First-principles data

formula; system; theory; remark; system potential energy measured from that of the unperturbed target and the free projectile [eV]
WSe2 (monolayer); one impact of a neutral 5 eV H atom, incident along the normal, on a line that passes 0.51 Å from Se at the top and 1.48 Å from W 1.7 Å below the top, slab at 0 K, at the moment of the greatest force on the projectile; RPBE on r²SCAN geometries; "not checked against measurements; one trajectory, not a mean"; 3.90